Simulation summary

When a (100) film of CaCuP2 (about 10 Å thick (on the ordered crystal's own axes), with La for the outermost Ca) is calculated with DFT (LDA), the density of electronic states g(E) within roughly 0.2 eV on either side of the Fermi level is 0.445 states/eV per atom and the largest atomic spin magnetic moment is 0.000 μB.

When ordered In0.8Al0.2As0.6Sb0.4 (Cm) is calculated with DFT-r2SCAN, the average volume per atom is 30 Å³ per atom.

When a bismuth substitutional on magnesium (Bi_Mg) in rock-salt magnesium selenide (1 in 16) is calculated with WC (remark: doubtful: it includes the strain energy of another functional's geometry), the substitution energy E_sub is 3.6 eV.

When the Sc3RhCo2Ge3 (010) surface (Amm2) (22.1 Å film) is calculated with r2SCAN+rVV10, the calculated energy gap is 0.0 eV.

We ran vdW-DF-cx on a tellurium substitutional on arsenic (Te_As) (next to 4 Al) in ordered Ga0.5Al1.5NAs (P3m1) (1 in 8) and found that its density of electronic states g(E) within roughly 0.4 eV on either side of the Fermi level is 0.104 states/eV per atom.

When a zinc substitutional on lithium (Zn_Li) in LiTlSSe (I212121) (25% Zn) is calculated with DFT-HSE06 (remark: doubtful), the calculated largest eigenvalue gap in the neighborhood of the Fermi level is 0.748 eV.

We ran DFT (LDA) on the aluminum diboride (10-11) surface (P6/mmm) (10.2 Å film) and found that its vacuum work function is 4.5 eV.

When a neutral titanium-on-tantalum antisite (Ti_Ta) in Ti5TaIr2 (P-4m2) (32-atom cell, from the pure elements) is calculated with MACE-MPA-0 (machine-learned potential), the energy of formation is -0.3 eV.